Computed values

Hg2Zn3SeTe4 (Imm2, #44) ((001)-plane biaxial strain: -1.5%) was studied in GGA-PBE (remark: doubtful), where its strain energy equals 2.292 meV atom⁻¹.

Within PET-OMAD-S+D3(BJ) (machine-learned potential), ilmenite CdSnO3 (uniaxial [0001] strain of +2.4%, laterally clamped) is found to have a strain energy of 3.654 meV atom⁻¹ and a uniaxial stress σ (positive in tension) of 3.804 GPa.

Within CHGNet 0.3.0 (machine-learned potential), a sheet of GeSSe (-2.4% uniaxial strain in its plane, at right angles to a shortest lattice vector) is found to have a strain energy of 2.391 meV atom⁻¹ and a uniaxial stress as force per unit width (positive for tension) of -0.845 N/m.

KLiNb2O6 (R3, #146) ((0001)-plane biaxial strain: -3%) was studied in MACE-MPA-0 (machine-learned potential), where its strain energy equals 18.55 meV atom⁻¹ and its direction-averaged in-plane stress σ_ip (positive for tension) equals -6.395 GPa.

Within r2SCAN meta-GGA, Ru4GeSi3 (R3) (+1.5% biaxial strain in the (0001) plane) is found to have a strain energy of 7.852 meV atom⁻¹ and a direction-averaged in-plane stress σ_ip (positive for tension) of 6.262 GPa.

Within r2SCAN meta-GGA, Pb2ZrTiO6 (Pmm2, #25) ((010)-plane biaxial strain: +1%) (remark: doubtful: it includes the strain energy of another functional's geometry) is found to have a strain energy of 4.724 meV atom⁻¹.

A sheet of In2ClBr (+2% biaxial strain in its plane) was studied in SevenNet-l3i5 (machine-learned potential), where its strain energy equals 2.345 meV atom⁻¹ and its mean normal membrane stress (tension positive) equals 0.344 N/m.

Within GGA-PBEsol, PtCuSn2 (P-3m1, #164) ((0001)-plane biaxial strain: -0.8%) (remark: doubtful) is found to have a strain energy of 1.495 meV atom⁻¹.

Within Stillinger-Weber (force field), Cd5HgS2Se4 (P3m1) (+2.4% biaxial strain in the (0001) plane, other dimensions held) is found to have a strain energy of 12.86 meV atom⁻¹ and a direction-averaged in-plane stress σ_ip (positive for tension) of 3.066 GPa.

CsKO (F-43m) (+0.8% biaxial strain in the (111) plane) was studied in DFT-LDA, where its strain energy equals -0.018 meV atom⁻¹ and its direction-averaged in-plane stress σ_ip (positive for tension) equals 0.009 GPa.

Within DFT-LDA, NaBiS2 (I4_1/amd, #141) (+2.4% uniaxial strain parallel to [100]) is found to have a strain energy of 5.395 meV atom⁻¹ and a uniaxial stress σ (positive in tension) of 3.214 GPa.

Within r2SCAN meta-GGA, Nb6CN2 (P-3m1) (-3% biaxial strain in the (0001) plane, other dimensions held) is found to have a strain energy of 46.42 meV atom⁻¹ and a direction-averaged in-plane stress σ_ip (positive for tension) of -19.03 GPa.

Within r2SCAN+D3(BJ), 2H-SnS2 (P-3m1, #164) (+3% biaxial strain parallel to (0001), zero out-of-plane strain) is found to have a strain energy of 19.97 meV atom⁻¹ and a direction-averaged in-plane stress σ_ip (positive for tension) of 4.486 GPa.

ordered W0.25Mo0.75N (P-3m1, #164) ((0001)-plane biaxial strain: +1%) was studied in PET-OMAD-S (machine-learned potential), where its strain energy equals 3.582 meV atom⁻¹ and its direction-averaged in-plane stress σ_ip (positive for tension) equals 5.749 GPa.

ordered Mg0.4Zn0.6O (R3m, #160) ((10-10)-plane biaxial strain: -3%) was studied in GGA-PBEsol, where its strain energy equals 12.96 meV atom⁻¹ and its direction-averaged in-plane stress σ_ip (positive for tension) equals -5.634 GPa.

Within PET-MAD-S 1.6+D3(BJ) (machine-learned potential), ordered MoS0.25Se1.75 (Pm, #6) (+2.4% uniaxial strain parallel to [100]) is found to have a strain energy of 5.792 meV atom⁻¹ and a uniaxial stress σ (positive in tension) of 3.773 GPa.

Within r2SCAN+rVV10, CuAu-ordered GaP0.5As0.5 ((001)-plane biaxial strain: -0.5%) is found to have a strain energy of 0.585 meV atom⁻¹ and a direction-averaged in-plane stress σ_ip (positive for tension) of -0.730 GPa.

Within SevenNet-l3i5 (machine-learned potential), a sheet of TaRe2S5Se (+2.4% uniaxial strain in its plane, at right angles to a shortest lattice vector) is found to have a strain energy of 4.005 meV atom⁻¹ and a uniaxial stress as force per unit width (positive for tension) of 1.806 N/m.

ordered In0.75Ga0.25Se (P3m1, #156) ((11-20)-plane biaxial strain: -0.5%) was studied in PBE+D3(BJ), where its strain energy equals 0.271 meV atom⁻¹ and its direction-averaged in-plane stress σ_ip (positive for tension) equals -0.289 GPa.

AsRuO3 (R3m, #160) ((0001)-plane biaxial strain: +1.6%) was studied in PET-MAD-S 1.6 (machine-learned potential), where its strain energy equals 3.809 meV atom⁻¹ and its direction-averaged in-plane stress σ_ip (positive for tension) equals 2.883 GPa.

Within SevenNet-l3i5 (machine-learned potential), CaPbNb2O6 (Amm2, #38) (uniaxial [100] strain of -4.5%, laterally clamped) is found to have a strain energy of 28.55 meV atom⁻¹ and a uniaxial stress σ (positive in tension) of -15.02 GPa.

trigonal Te (P3221) (+0.8% uniaxial strain along [11-20]) was studied in GGA-PBEsol, where its strain energy equals 0.118 meV atom⁻¹ and its uniaxial stress σ (positive in tension) equals 0.243 GPa.

SnSi2CGe2 (Imm2, #44) (+2% biaxial strain parallel to (001), zero out-of-plane strain) was studied in MACE-MPA-0 (machine-learned potential) (remark: doubtful: it relaxed to a cell whose proportions differ from the given one's by over 8%), where its strain energy equals 7.093 meV atom⁻¹ and its direction-averaged in-plane stress σ_ip (positive for tension) equals 2.770 GPa.

Mg2AsI (P3m1, #156) ((10-10)-plane biaxial strain: -0.75%) was studied in GGA-PBEsol, where its strain energy equals 0.989 meV atom⁻¹ and its direction-averaged in-plane stress σ_ip (positive for tension) equals -0.717 GPa.